single adatom of Zn at a step of type A (square microfacet) on Au(111) / transition-state theory on r²SCAN+rVV10 (remark: this method missed its lab check on barriers) / per-path rate constant for hopping along the foot of the step at 25 °C 3800 s⁻¹ / per-path rate constant for hopping along the foot of the step at 100 °C 260000 s⁻¹ / per-path rate constant for hopping along the foot of the step at 250 °C 3.1e+07 s⁻¹ / per-path rate constant for hopping along the foot of the step at 400 °C 4.4e+08 s⁻¹
Cu monomer at a close-packed step on Nb(110) / transition-state theory on PBEsol (remark: the same calculation in r2SCAN+rVV10 missed its lab check on barriers) / per-path rate constant for hopping along the foot of the step at 25 °C 3.4e+06 s⁻¹ / per-path rate constant for hopping along the foot of the step at 100 °C 5.1e+07 s⁻¹ / per-path rate constant for hopping along the foot of the step at 250 °C 1.1e+09 s⁻¹ / per-path rate constant for hopping along the foot of the step at 400 °C 6.3e+09 s⁻¹
Zn monomer at a close-packed step on V(110) / transition-state theory on PBEsol (remark: the same calculation in r2SCAN+rVV10 missed its lab check on barriers) / per-path rate constant for hopping along the foot of the step at 25 °C 1.4e+09 s⁻¹ / per-path rate constant for hopping along the foot of the step at 100 °C 6e+09 s⁻¹ / per-path rate constant for hopping along the foot of the step at 250 °C 3.2e+10 s⁻¹ / per-path rate constant for hopping along the foot of the step at 400 °C 8.3e+10 s⁻¹
Zn/Hf(0001) (single adatom, B step, triangular microfacet) / transition-state theory on PBEsol (remark: the same calculation in r2SCAN+rVV10 missed its lab check on barriers) / per-path rate constant for hopping along the foot of the step at 25 °C 460000 s⁻¹ / per-path rate constant for hopping along the foot of the step at 100 °C 9.9e+06 s⁻¹ / per-path rate constant for hopping along the foot of the step at 250 °C 3.2e+08 s⁻¹ / per-path rate constant for hopping along the foot of the step at 400 °C 2.2e+09 s⁻¹
Pt monomer at a close-packed step on Rh(100) / transition-state theory on PBEsol (remark: the same calculation in r2SCAN+rVV10 missed its lab check on barriers) / per-path rate constant for hopping along the foot of the step at 25 °C 3.3 s⁻¹ / per-path rate constant for hopping along the foot of the step at 100 °C 850 s⁻¹ / per-path rate constant for hopping along the foot of the step at 250 °C 470000 s⁻¹ / per-path rate constant for hopping along the foot of the step at 400 °C 1.6e+07 s⁻¹
Ni/Zr(0001) (single adatom, B step, triangular microfacet) / transition-state theory on PBEsol (remark: the same calculation in r2SCAN+rVV10 missed its lab check on barriers; the adatom is metastable, as it's lower once it enters or rearranges the surface) / per-path rate constant for hopping along the foot of the step at 25 °C 9.4e+10 s⁻¹
single adatom of Mg at a step of type A (square microfacet) on Ag(111) / transition-state theory on PBEsol with r²SCAN+rVV10's prefactor (remark: the same calculation in r2SCAN+rVV10 missed its lab check on barriers) / per-path rate constant for hopping along the foot of the step at 25 °C 3.4e+08 s⁻¹ / per-path rate constant for hopping along the foot of the step at 100 °C 2.3e+09 s⁻¹ / per-path rate constant for hopping along the foot of the step at 250 °C 2e+10 s⁻¹ / per-path rate constant for hopping along the foot of the step at 400 °C 6.6e+10 s⁻¹
single adatom of In at a step of type A (square microfacet) on Pd(111) / transition-state theory on RPBE with PBEsol's prefactor (remark: the same calculation in r2SCAN+rVV10 missed its lab check on barriers; the slab's magnetism may be an artefact) / per-path rate constant for hopping along the foot of the step at 25 °C 8.4e+07 s⁻¹ / per-path rate constant for hopping along the foot of the step at 100 °C 6.8e+08 s⁻¹ / per-path rate constant for hopping along the foot of the step at 250 °C 7.4e+09 s⁻¹ / per-path rate constant for hopping along the foot of the step at 400 °C 2.8e+10 s⁻¹
a single Al adatom at an A step (with a square microfacet), with Ag in every second site of its edge, of Al(111) / transition-state theory on r²SCAN+rVV10 (remark: this method missed its lab check on barriers; the adatom is metastable, as it's lower once it enters or rearranges the surface; the added element's arrangement is assumed) / per-path rate constant for hopping along the foot of the step at 25 °C 210000 s⁻¹ / per-path rate constant for hopping along the foot of the step at 100 °C 6.7e+06 s⁻¹ / per-path rate constant for hopping along the foot of the step at 250 °C 3.4e+08 s⁻¹ / per-path rate constant for hopping along the foot of the step at 400 °C 3.1e+09 s⁻¹
Mn/Os(0001) (single adatom, B step, triangular microfacet) / transition-state theory on RPBE with r²SCAN+rVV10's prefactor (remark: the same calculation in r2SCAN+rVV10 missed its lab check on barriers) / per-path rate constant for hopping along the foot of the step at 25 °C 1.6e+07 s⁻¹ / per-path rate constant for hopping along the foot of the step at 100 °C 1.6e+08 s⁻¹ / per-path rate constant for hopping along the foot of the step at 250 °C 2.1e+09 s⁻¹ / per-path rate constant for hopping along the foot of the step at 400 °C 9e+09 s⁻¹
Ag monomer at a close-packed step on Ir(100) / transition-state theory on RPBE with r²SCAN+rVV10's prefactor (remark: the same calculation in r2SCAN+rVV10 missed its lab check on barriers) / per-path rate constant for hopping along the foot of the step at 25 °C 1.7e+08 s⁻¹ / per-path rate constant for hopping along the foot of the step at 100 °C 1.2e+09 s⁻¹ / per-path rate constant for hopping along the foot of the step at 250 °C 1.1e+10 s⁻¹ / per-path rate constant for hopping along the foot of the step at 400 °C 3.9e+10 s⁻¹
a single Fe adatom at an A step (with a square microfacet) of Re(0001) / transition-state theory on PBEsol with r²SCAN+rVV10's prefactor (remark: the same calculation in r2SCAN+rVV10 missed its lab check on barriers) / per-path rate constant for hopping along the foot of the step at 25 °C 0.026 s⁻¹ / per-path rate constant for hopping along the foot of the step at 100 °C 19 s⁻¹ / per-path rate constant for hopping along the foot of the step at 250 °C 35000 s⁻¹ / per-path rate constant for hopping along the foot of the step at 400 °C 2.3e+06 s⁻¹
single adatom of Hf at a step of type A (square microfacet) on Ti(0001) / transition-state theory on PBEsol (remark: the same calculation in r2SCAN+rVV10 missed its lab check on barriers; the program warned about an electronic state) / per-path rate constant for hopping along the foot of the step at 25 °C 180000 s⁻¹ / per-path rate constant for hopping along the foot of the step at 100 °C 4.6e+06 s⁻¹ / per-path rate constant for hopping along the foot of the step at 250 °C 1.9e+08 s⁻¹ / per-path rate constant for hopping along the foot of the step at 400 °C 1.5e+09 s⁻¹
Zr/Pt(111) (single adatom, B step, triangular microfacet) / transition-state theory on PBEsol (remark: the same calculation in r2SCAN+rVV10 missed its lab check on barriers; the adatom is metastable, as it's lower once it enters or rearranges the surface) / per-path rate constant for hopping along the foot of the step at 25 °C 210 s⁻¹ / per-path rate constant for hopping along the foot of the step at 100 °C 21000 s⁻¹ / per-path rate constant for hopping along the foot of the step at 250 °C 4.1e+06 s⁻¹ / per-path rate constant for hopping along the foot of the step at 400 °C 7.7e+07 s⁻¹
single adatom of Cu at a step of type A (square microfacet) on Mg(0001) / transition-state theory on r²SCAN+rVV10 (remark: this method missed its lab check on barriers; the adatom is metastable, as it's lower once it enters or rearranges the surface) / per-path rate constant for hopping along the foot of the step at 25 °C 1200 s⁻¹ / per-path rate constant for hopping along the foot of the step at 100 °C 94000 s⁻¹ / per-path rate constant for hopping along the foot of the step at 250 °C 1.4e+07 s⁻¹ / per-path rate constant for hopping along the foot of the step at 400 °C 2.3e+08 s⁻¹
a single Mg adatom at a close-packed step of Ta(110) / transition-state theory on RPBE with PBEsol's prefactor (remark: the same calculation in r2SCAN+rVV10 missed its lab check on barriers) / per-path rate constant for hopping along the foot of the step at 25 °C 1.2e+10 s⁻¹ / per-path rate constant for hopping along the foot of the step at 100 °C 3.4e+10 s⁻¹ / per-path rate constant for hopping along the foot of the step at 250 °C 1.2e+11 s⁻¹